Simulation summary

According to CCSD(T)//ωB97X-D3(BJ), gaseous WFCl5 (name: pentachlorofluorotungsten) (remark: not checked against measurements) has a vertical ionization energy of 11.19 eV, an adiabatic ionization energy of 10.33 eV, a vertical electron affinity of 3.95 eV, an adiabatic electron affinity of 4.21 eV and an anion vertical detachment energy of 4.32 eV.
At the ωB97M-V//ωB97X-D3(BJ) level, gaseous InCp3 (name: tris(cyclopentadienyl)indium) (remark: not checked against measurements) shows a vertical ionization energy of 8.01 eV, an adiabatic ionization energy of 7.42 eV, an adiabatic electron affinity (the anion is rearranged) of 1.31 eV and an anion vertical detachment energy (the anion is rearranged) of 2.22 eV.
According to B2GP-PLYP-D3(BJ)//ωB97X-D3(BJ), gaseous Ge(hmds)(OH) (name: (bis(trimethylsilyl)amido)(hydroxo)germanium) (remark: not checked against measurements) has a vertical ionization energy of 8.91 eV, an adiabatic ionization energy of 8.12 eV, an adiabatic electron affinity of 0.41 eV and an anion vertical detachment energy of 1.01 eV.
According to PBE0-D3(BJ)//ωB97X-D3(BJ), gaseous CoH(cod) (name: (1,5-cyclooctadiene)hydridocobalt) (remark: not checked against measurements; a ground state's spin is unsure) has a vertical ionization energy of 6.55 eV, an adiabatic ionization energy (the cation is rearranged) of 6.19 eV and an adiabatic electron affinity of 0.51 eV.
At the ωB97M-V//ωB97X-D3(BJ) level, gaseous BMe3(SMe2) (name: (dimethyl sulfide)trimethylboron) (remark: not checked against measurements) shows a vertical ionization energy of 9.43 eV and an adiabatic ionization energy of 8.43 eV.
According to CCSD(T)//ωB97X-D3(BJ), gaseous BCl2(OPh) (name: dichloro(phenoxy)borane) (remark: not checked against measurements) has a vertical ionization energy of 9.39 eV, an adiabatic ionization energy of 8.93 eV, an adiabatic electron affinity of 0.11 eV and an anion vertical detachment energy of 1.63 eV.
At the PBE0-D3(BJ)//ωB97X-D3(BJ) level, gaseous VH(vinyl)3 (name: hydridotrivinylvanadium) (remark: not checked against measurements) shows a vertical ionization energy of 7.06 eV, an adiabatic ionization energy (the cation is rearranged) of 3.93 eV, a vertical electron affinity of 0.65 eV, an adiabatic electron affinity (the anion is rearranged) of 1.98 eV and an anion vertical detachment energy (the anion is rearranged) of 2.46 eV.
At the r2SCAN-D4//ωB97X-D3(BJ) level, gaseous PtHMe(cod) (name: (1,5-cyclooctadiene)hydrido(methyl)platinum) (remark: not checked against measurements) shows a vertical ionization energy of 7.79 eV and an adiabatic ionization energy of 7.63 eV.
At the ωB97M-V//ωB97X-D3(BJ) level, gaseous BH2(NiPr2) (name: (diisopropylamino)borane) shows a vertical ionization energy of 9.13 eV.
According to r2SCAN-D4//ωB97X-D3(BJ), gaseous Si(OMe)3(Me-amd) (name: (N,N'-dimethylacetamidinato)trimethoxysilane) (remark: not checked against measurements) has a vertical ionization energy of 7.71 eV and an adiabatic ionization energy of 7.30 eV.
At the B2GP-PLYP-D3(BJ)//ωB97X-D3(BJ) level, gaseous YH(tBu)2 (name: bis(tert-butyl)hydridoyttrium) (remark: not checked against measurements) shows a vertical ionization energy of 7.25 eV, an adiabatic ionization energy (the cation is rearranged) of 6.46 eV, an adiabatic electron affinity (the anion is rearranged) of 0.64 eV and an anion vertical detachment energy (the anion is rearranged) of 0.80 eV.
At the r2SCAN-D4//ωB97X-D3(BJ) level, gaseous Co(acac)(C2H4) (name: (acetylacetonato)(ethylene)cobalt) (remark: not checked against measurements) shows a vertical ionization energy of 7.18 eV, an adiabatic ionization energy of 6.66 eV, an adiabatic electron affinity of 0.37 eV and an anion vertical detachment energy of 0.55 eV.
According to B2GP-PLYP-D3(BJ)//ωB97X-D3(BJ), gaseous Fe(cod) (name: (1,5-cyclooctadiene)iron) (remark: not checked against measurements) has a vertical ionization energy of 5.01 eV and an adiabatic ionization energy of 4.74 eV.
At the PBE0-D3(BJ)//ωB97X-D3(BJ) level, gaseous Zr(NHtBu)(OMe)3 (name: (tert-butylamido)trimethoxozirconium) (remark: not checked against measurements) shows a vertical ionization energy of 7.79 eV and an adiabatic ionization energy of 7.23 eV.
According to r2SCAN-D4//ωB97X-D3(BJ), gaseous RhF3 (name: rhodium trifluoride) (remark: not checked against measurements; this method's vertical and adiabatic electronic energies are in an impossible order, so at least one is poor) has a vertical ionization energy of 11.15 eV.
According to ωB97M-V//ωB97X-D3(BJ), gaseous MoCl4(OMe) (name: tetrachloro(methoxo)molybdenum) (remark: not checked against measurements; unsure, as CCSD(T) disagrees) has a vertical ionization energy of 9.19 eV.